{"formula": "monoclinic hafnium(IV) oxide", "sg": "P21/c", "case": "Cu-In pair (Cu_i–In_Hf), charge +1, spin 1/2, about C1 symmetry, nucleus: O with 1 Cu at 1.91 Å, 2 Hf at 2.09 to 2.18 Å and 1 In at 2.24 Å, 1.91 Å from the atom with the most spin", "xc": "HSE06", "Fermi contact hyperfine coupling a_iso of ¹⁷O [MHz]": -42.3, "¹⁷O dipolar hyperfine coupling T (A∥ = a_iso + 2T) [MHz]": -15.2, "¹⁷O NQCC [MHz]": -3.13, "EFG asymmetry parameter η": 0.89, "Voronoi spin population of the atom [electrons]": 0.084, "s-projected spin magnetization within the atom's PAW sphere [electrons]": 0.005}
{"formula": "interstitial B near the interface of HfO2/SiO2 on Si(001) (model 2)", "case": "0.0 Å into the amorphous SiO2 from interface 3, the second interface of SiO2 with HfO2, bonded to 2 O at charge +3, bonded to 2 Hf + 1 O at charge -1", "xc": "r²SCAN", "remark": "one site in one model; shallow levels aren't counted; includes a wider rearrangement of the stack; the defect moves or rebonds away from this site; its depth differs with its charge", "stable defect charge state q from VBM to CBM of Si [e]": 1}